First-principles data

Compound, Symmetry, Case, Theory, Remark, Vacuum work function [eV], experiment
hexagonal RhCo (10-10) surface, P63/mmc, 4.5 Å thick film, vdW-DF2, -, 5.06, -
trigonal VSeTe, P-3m1, "two-dimensional structure, 4 monolayers", DFT-LDA, -, 5.15, -
CuSn4AuBi4, C2, "(100) surface, 9.9 Å film", PBE+D3(BJ), -, 3.82, -
TaAs, I41md, "(110) surface, 6.1 Å film", GGA-PBEsol, -, 4.17, -
CoAl, R-3m, "(10-10) surface, 6.2 Å film", revPBE, -, 4.00, -
L10 TiGa, P4/mmm, "(110) surface, 3.9 Å film", GGA-PBEsol, -, 4.08, -
orthorhombic HfZr5Au2Ag (100) surface, Fmm2, 6.9 Å thick film, GGA-PBEsol, -, 3.87, -
tetragonal SnCuO2, P4mm, "two-dimensional structure, 4 monolayers", DFT-LDA, doubtful, 5.07, -
Cd2HgCl6, -, "neutral Cl vacancy (next to 3 Cd) in a sheet, 27-atom cell", GGA-PBE, doubtful, 5.11, -
hcp Rh, P63/mmc, "(0001) surface, 11.0 Å film", GGA-PBE, -, 5.21, Rh (Fm-3m): work function = 4.98 eV (thermionic emission)
orthorhombic CoNi2Si6 (001) surface, Immm, 22.9 Å thick film, GGA-PBE, -, 4.79, -
VW2Si6, Fmmm, "(001) surface, 20.4 Å film", GGA-PBE, -, 4.32, -
orthorhombic ScZr3Si4 (100) surface, Imm2, 5.7 Å thick film, DFT-LDA, -, 3.71, -
rhombohedral SnZnSe2, R3m, "two-dimensional structure, 4 monolayers", rev-vdW-DF2, doubtful, 6.27, -
AuSn2, Pbca, "(100) surface, 10.4 Å film", DFT-LDA, -, 4.40, -
TaNbRu2, P4/mmm, "(110) surface, 8.7 Å film", GGA-PBE, -, 4.64, -
hexagonal close-packed Al (10-10) surface, -, 7.4 Å thick film, PW91, -, 4.48, Al (phase not stated): work function = 4.28 eV (polycrystal or average over low-index faces)
tetragonal ordered Hf0.5Zr0.5N (001) surface, I41/amd, 9.1 Å thick film, GGA-PBEsol, -, 2.19, -
tetragonal TiTaO4 (110) surface, I41md, 7.1 Å thick film, PW91, -, 4.33, -
trigonal HfSeTe, P3m1, "two-dimensional structure, 4 monolayers", PBE+D3(BJ), doubtful, 4.85, -
orthorhombic TiPtSi2 (100) surface, Pmn21, 3.6 Å thick film, GGA-PBEsol, doubtful, 3.85, -
NiAs-type VP (10-10) surface, P63/mmc, 5.3 Å thick film, GGA-PBEsol, -, 4.92, -
orthorhombic NiSi (001) surface, Pmmn, 9.4 Å thick film, RPBE, -, 4.53, NiSi (Pnma): work function = 4.84 eV
TiSi2, -, "(001)-oriented film, ≈7 Å thick, Si → Al substitution at the outermost Si sites", GGA-PBE, -, 4.42, -